Calculated properties

According to PBE0-D3(BJ)//ωB97X-D3(BJ), gaseous W(CO)3(PH3) (name: tricarbonyl(phosphine)tungsten) (remark: not checked against measurements) has a vertical ionization potential of 7.70 eV, an adiabatic ionisation potential (AIP) of 7.56 eV, an EA_v of 1.42 eV, an adiabatic electron affinity EA_ad of 1.56 eV and a vertical electron detachment energy of the anion of 1.62 eV.
According to PBE0-D3(BJ), the gas-phase reaction SiH3(NEt2) → SiH(NEt2) + H2 has a reaction enthalpy at 298 K of 155.2 kJ mol⁻¹ and a reaction entropy at a temperature of 298 K and a pressure of 1 bar of 112 J/(mol K).
At the scalar-relativistic CCSD(T) level, an isolated pair of neutral N and Pd atoms (lowest electronic state found, relative to the separate atoms) (remark: not checked against measurements) shows an interaction energy ΔE$_{int}$ at 0.45 Å of 889.8 eV, an interaction energy ΔE$_{int}$ at 0.5 Å of 661.9 eV, an interaction energy ΔE$_{int}$ at 0.6 Å of 363.6 eV, an interaction energy ΔE$_{int}$ at 0.7 Å of 198.6 eV, an interaction energy ΔE$_{int}$ at 0.8 Å of 110.6 eV and an interaction energy ΔE$_{int}$ at 0.9 Å of 63.04 eV.
According to ωB97X-D3(BJ), the gas-phase reaction between WO$_2$Cl$_2$ and SiH$_4$ yielding the addition product WO(SiH$_3$)(OH)Cl$_2$ has a d(H–Si) of the broken bond in the product of 4.52 angstrom, a Mayer bond order (MBO) of the cleaved H–Si bond in the product of 0.00, a length of the newly formed W–Si bond in the product of 2.57 angstrom, a MBO of the newly formed W–Si bond in the product of 0.94, a length of the newly formed H–O bond in the product of 0.97 angstrom and a MBO of the newly formed H–O bond in the product of 0.92.